Computed values

According to DFT (PBEsol), Pt4Rh7Ru (P-3m1, no. 164) has an E_f of 0.00 eV atom⁻¹.

At the DFT (LDA) level, AgCuS4SnZn (P21, no. 4) (remark: doubtful: it includes the strain energy of another functional's geometry) shows an E_f of -0.45 eV atom⁻¹.

At the hybrid DFT (HSE06) level, Pt7Ag5 (C2/m) (remark: doubtful: it includes the strain energy of another functional's geometry) shows an E_f of -0.05 eV atom⁻¹.

According to DFT (r2SCAN), ordered ScTe0.5Se0.5 (P63/mmc, no. 194) has an E_f of -1.63 eV atom⁻¹.

At the rVV10 level, ordered HfS0.5Se1.5 (Pmn21, no. 31) shows an E_f of -1.37 eV atom⁻¹.

According to DFT (PBEsol), Ti2NbRu3 (P4/mmm) has an E_f of -0.57 eV atom⁻¹.

According to SevenNet-l3i5+D3(BJ) (machine-learned potential), ordered Mg0.5Zn0.5O (P-4m2, no. 115) has an E_f of -2.06 eV atom⁻¹.

According to SevenNet-l3i5 (machine-learned potential), Co2NiRu (P4/mmm, no. 123) has an E_f of 0.12 eV atom⁻¹.

At the optPBE-vdW level, Ca2InZn3 (Cm, no. 8) (remark: doubtful: it includes the strain energy of another functional's geometry) shows an E_f of -0.37 eV atom⁻¹.

At the DFT (r2SCAN) level, ordered Hf0.5Zr1.5Au (P4mm, no. 99) shows an E_f of -0.46 eV atom⁻¹.

At the BEEF-vdW level, CaMg5Ga2 (Immm) (remark: doubtful: it includes the strain energy of another functional's geometry) shows an E_f of -0.17 eV atom⁻¹.

At the hybrid DFT (HSE06) level, Cu2MgZn4 (I4/mmm, no. 139) (remark: doubtful: it includes the strain energy of another functional's geometry) shows an E_f of -0.05 eV atom⁻¹.